First-principles data

rutile SnO2 [P42/mnm], Zr on Sn's site, charge 0 by r²SCAN (remark: such values missed their lab check, which had only other elements) => Sn 3d core-electron binding energy shift ΔCEBE referenced to defect-free bulk (initial-state model, mean of 2 atoms at a distance of 3.2 Å from the defect centre) -0.01 eV, Sn 3d core-electron binding energy shift ΔCEBE referenced to defect-free bulk (initial-state model, mean of 3 atoms at a distance of 3.7 Å from the defect centre) -0.01 eV